When the neutral point defect V_Ir in IrPdZnSn [I4̄m2] (32-atom supercell, referenced to the pure elements) is calculated with r2SCAN+D3(BJ), the formation enthalpy is 0.92 eV. When a neutral Se vacancy (site 3 of 6) in CdHg2Zn3Se6 [Pmm2] (24-atom cell, from the pure elements) is calculated with DFT-HSE06 (remark: doubtful: it includes the strain energy of another functional's geometry), the formation enthalpy is 1.81 eV. We ran SevenNet-l3i5 (machine-learned potential) on the neutral point defect Oᵢ in K₃TiTa₂O₉ [P3̄m1] (30-atom supercell, referenced to the pure elements) and found that its formation enthalpy is 1.17 eV. When the neutral point defect V_Ti (site 3 of 3) in Zr₅Ti₃N₈ [P2/m] (32-atom supercell, referenced to the pure elements) is calculated with DFT-r2SCAN, the formation enthalpy is 3.30 eV. When the neutral point defect Fe_Sn in Sc₃FeGa₃Sn₂ [P6̄2m] (27-atom supercell, referenced to the pure elements) is calculated with DFT-r2SCAN, the formation enthalpy is 1.96 eV. We ran HSE06+D3(BJ) on a neutral vanadium antisite on the Mo site (site 2 of 3) in Mo₃VS₅Se₃ [P3m1] (36-atom supercell, referenced to the pure elements) (remark: doubtful: it includes the strain energy of another functional's geometry) and found that its formation enthalpy is 0.19 eV. When the neutral point defect Al_La in La₂Ag₃GaAl₄ [P4̄m2] (30-atom supercell, referenced to the pure elements) is calculated with SCAN+rVV10 (remark: doubtful: it includes the strain energy of another functional's geometry), the formation enthalpy is 3.86 eV. When the neutral point defect V_Si (site 2 of 4) in SnSi₄C [Imm2] (30-atom supercell, referenced to the pure elements) is calculated with PET-MAD-S 1.6 (machine-learned potential), the formation enthalpy is 0.25 eV. We ran DFT-HSE06 on a neutral Li interstitial in LiAcSbH [P3m1] (32-atom cell, from the pure elements) (remark: doubtful: it includes the strain energy of another functional's geometry) and found that its formation enthalpy is 1.76 eV. When a neutral Ba interstitial in Ba2Zn3Ga4Sn [P-4m2] (30-atom cell, from the pure elements) is calculated with SOGGA (remark: doubtful: it includes the strain energy of another functional's geometry), the formation enthalpy is 1.81 eV. When the neutral point defect Cᵢ in Ba₅InAl₅ [P6̄m2] (33-atom supercell, referenced to the pure elements) is calculated with DFT-HSE06 (remark: doubtful: it includes the strain energy of another functional's geometry), the formation enthalpy is 1.68 eV. We ran GAM on the neutral point defect V_Ti (10-fold site) in Ti₂PdCu₂ [P4/nmm] (40-atom supercell, referenced to the pure elements) (remark: doubtful: it includes the strain energy of another functional's geometry) and found that its formation enthalpy is 2.25 eV.